YOF (Pnma, no. 62) | r2SCAN | bulk modulus B$_{0}$ 151 GPa
NiCrO$_{4}$ (nickel chromium oxide) (Cmcm, no. 63) | r2SCAN+U | bulk modulus B$_{0}$ 85 GPa
Ca$_{11}$InSb$_{9}$ (calcium indium antimonide) (Iba2, no. 45) | r2SCAN+rVV10 | bulk modulus B$_{0}$ 41 GPa
K$_{2}$SO$_{4}$ (Pnma, no. 62) | r2SCAN | bulk modulus B$_{0}$ 34 GPa
CaIrCuSi$_{2}$ (calcium iridium copper silicide) (I$\bar{4}$m2, no. 119) | r2SCAN | bulk modulus B$_{0}$ 125 GPa
C14H14CoN8O2 (P21/c) | r2SCAN+rVV10 | bulk modulus B$_{0}$ 16 GPa
L12 Al$_{3}$Dy | r2SCAN | bulk modulus B$_{0}$ 85 GPa
intermetallic V$_{3}$Ru$_{4}$Zn (Pmmm, no. 47) | r2SCAN | bulk modulus B$_{0}$ 250 GPa